DFT results

Q: What does r2SCAN+rVV10 with HSE06 band edges give for H_i in Cs2TeI6 in Fm-3m (in the growth that favours it most) (remark: further charges may be stable)?
A: The formation energy (E_F = E_g/2) is 1.57 eV.

Q: What does DFT-HSE06 give for the (001) face of C10H8Br4CdN2 in P2_1/c (terminated by H over H, from the bulk band edges)?
A: The CBM depth below vacuum is 2.20 eV.

Q: What does DFT-r2SCAN give for the (0001) face of Cr2N in P-31m (terminated by a half-occupied layer of N over Cr)?
A: The surface formation energy is 2.30 J m⁻².

Q: What does DFT-r2SCAN give for the (10-10) surface of Y9Al3O2 in P-3m1 (ending in half a plane of Y over YAlO, 2 Y and YAl)?
A: The scalar surface stress ½ Tr f (positive if tensile) is 0.5 N/m.